We ran HSE06 ΔSCF on r2SCAN+rVV10 geometries on a C atom (in C7H8OSi; bonded to H and 2 C; one of 5 alike) of the adsorbed product of the step O-H* + O-SiPh(OMe)2* → (O)2SiPh(OMe)* + MeOH (earlier: SiPh(OMe)3 binds at O-H and loses OMe as MeOH) on amorphous SiO2 with 4.1 OH per nm² (coverage 0.69 per nm²) (remark: its lab check passed, but had no case like this; one small patch, and a learned potential made the glass; the surface is metastable, as it has a lower form; the product may have lower forms) and found that its C 1s binding energy (referenced to the vacuum level of the adsorbate-free surface, calibrated to one measured line) is 290.38 eV. When a C atom (in C6H6, which has no bond to the surface; bonded to H and 2 C; one of 6 alike) of reacted Mo(C6H6)2 (split into C6H6Mo (on O and Ru) and C6H6 (with no bond to the surface)) on Ru(0001), with a quarter layer of O in hcp hollows (2×2) (coverage 0.99 per nm²) is calculated with PBEsol ΔSCF on r2SCAN+rVV10 geometries (remark: its lab check passed, but had no case like this; other products may be lower; a charge-transfer final state, so the main line may lie higher), the BE(C 1s) relative to the Fermi edge with single-line experimental calibration is 284.39 eV. When a C atom (in C8H10O2Ru; bonded to 3 C and Ru; one of 2 alike) of reacted tricarbonyl(2,3-dimethylbutadiene)ruthenium (split into C8H10O2Ru (on Mo) and CO (on Mo)) on clean (110) surface of molybdenum (coverage 0.89 per nm²) is calculated with PBEsol ΔSCF on r2SCAN+rVV10 geometries (remark: its lab check passed, but had no case like this; other products may be lower; a charge-transfer final state, so the main line may lie higher), the BE(C 1s) relative to the Fermi edge with single-line experimental calibration is 284.86 eV. When a C atom (bonded to 3 H and Ga; one of 3 alike) of intact adsorbed GaMe3 on OH-terminated amorphous Al₂O₃ (7.2 OH nm⁻²) (coverage 0.90 per nm²) is calculated with HSE06 ΔSCF on r2SCAN+rVV10 geometries (remark: its lab check passed, but had no case like this; one small patch, and a learned potential made the glass; the surface is metastable, as it has a lower form; a bond of the surface opens), the C 1s binding energy (referenced to the vacuum level of the adsorbate-free surface, calibrated to one measured line) is 288.18 eV.